Calculated properties

* Cd17La2 [R-3m, #166]: a learned potential, Reuss's bound at 300 K, on a structure that the potential relaxed and DFT didn't K_R (300 K, MLIP) 62.4 GPa
* Bi3NiZr5 [P6_3/mcm, #193]: a learned potential, Reuss's bound at 300 K, on a structure that the potential relaxed and DFT didn't K_R (300 K, MLIP) 111.7 GPa
* IO12V3Zn2 [P2_1, #4]: a learned potential, Reuss's bound at 300 K, on a structure that the potential relaxed and DFT didn't K_R (300 K, MLIP) 95.5 GPa
* Mg4Rh6AlP6 [Im-3m]: a learned potential, Reuss's bound at 300 K, on a structure that the potential relaxed and DFT didn't K_R (300 K, MLIP) 144.6 GPa
* CaCu2S2 [P-3m1, #164]: a learned potential, Reuss's bound at 300 K, on a structure that the potential relaxed and DFT didn't K_R (300 K, MLIP) 74.8 GPa
* DyInPd2 [Fm-3m, #225]: a learned potential, Reuss's bound at 300 K, on a structure that the potential relaxed and DFT didn't K_R (300 K, MLIP) 111.3 GPa
* B4CZr3 [R-3m, #166]: a learned potential, Reuss's bound at 300 K, on a structure that the potential relaxed and DFT didn't K_R (300 K, MLIP) 237.9 GPa
* B4MoSc [Pbam, #55]: a learned potential, Reuss's bound at 300 K, on a structure that the potential relaxed and DFT didn't K_R (300 K, MLIP) 223.3 GPa
* BaSb12Tc4 [Im-3, #204]: a learned potential, Reuss's bound at 300 K, on a structure that the potential relaxed and DFT didn't K_R (300 K, MLIP) 92.6 GPa
* B2Ta2W [P4/mbm, #127]: PET-OMAD, Reuss's bound at 300 K (on a structure that the potential relaxed and DFT didn't) K_R (300 K, MLIP) 268 GPa
* Pd3Cd4Ga [I4/mcm]: a learned potential, Reuss's bound at 300 K, on a structure that the potential relaxed and DFT didn't K_R (300 K, MLIP) 100.4 GPa
* ZrTiGe2 [Cmcm]: a learned potential, Reuss's bound at 300 K, on a structure that the potential relaxed and DFT didn't K_R (300 K, MLIP) 117.8 GPa
* BrTbTe [Pnma, #62]: a learned potential, Reuss's bound at 300 K, on a structure that the potential relaxed and DFT didn't K_R (300 K, MLIP) 62.5 GPa
* LiPdSn [Cmcm, #63]: a learned potential, Reuss's bound at 300 K, on a structure that the potential relaxed and DFT didn't K_R (300 K, MLIP) 81.9 GPa
* BMgPd6Sn [P4/nmm, #129]: a learned potential, Reuss's bound at 300 K, on a structure that the potential relaxed and DFT didn't K_R (300 K, MLIP) 159.7 GPa
* Mg3Rh5Si2 [P4/mbm, #127]: a learned potential, Reuss's bound at 300 K, on a structure that the potential relaxed and DFT didn't K_R (300 K, MLIP) 138.4 GPa